First-principles data

Task: estimate the r²SCAN-D4//ωB97X-D3(BJ) result for Cl⁻ formation from gaseous AsO2Cl by electron-induced ion-pair dissociation, leaving AsO2⁺ (remark: not checked against measurements).
Answer: 0 K thermochemical limit for the reaction 9.86 eV

Task: estimate the ωB97M-V//ωB97X-D3(BJ) result for the gas-phase dissociative electron attachment e⁻ + ZrCl3(OSiMe3) → ZrCl3 + OSiMe3⁻ (remark: not checked against measurements).
Answer: 0 K thermochemical limit for the reaction 2.87 eV

Task: estimate the CCSD(T)//ωB97X-D3(BJ) result for the reaction GeH3(NH2)(g) + e⁻ → GeH3⁻(g) + NH2(g) (remark: not checked against measurements).
Answer: 0 K thermochemical limit for the reaction 1.95 eV

Q: What does B2GP-PLYP-D3(BJ)//ωB97X-D3(BJ) give for the gas-phase ion-pair formation e⁻ + TaCl4(NHMe) → TaCl4⁻ + NHMe⁺ (rearranged) + e⁻ (remark: not checked against measurements; a ground state's spin is unsure)?
A: The 0 K thermochemical limit for the reaction is 7.81 eV.